DFT results

Within PBEsol, ordered HgS0.25Te0.75 (Cm) is found to have an a-axis lattice constant of 7.790 angstrom, a cell parameter along the b axis of 4.501 angstrom, a length of lattice vector c of 14.94 angstrom, a theoretical density of 7.838 g/cm³, an average distance from each atom to its closest neighbor of 2.716 angstrom and a mean interatomic distance between mercury and its 4 nearest neighbouring atoms of 2.760 angstrom.
Within optB88-vdW, the (010) face of ordered AlAs0.5Sb0.5 (R-3m) (thickness t = 3.8 Å) (remark: doubtful) is found to have a density of states within about 0.2 eV of the Fermi energy of 0.178 states/eV per atom.